DFT results

Q: What does r2SCAN+rVV10 shifted to the HSE06 gap give for CsTl2InCl6 [R-3]?
A: The refractive index at long wavelengths is 1.80, the electronic permittivity is 3.25, the refractive index at 589 nm is 1.84, the birefringence at long wavelengths is 0.004, the birefringence at 589 nm is 0.004 and the Abbe number is 29.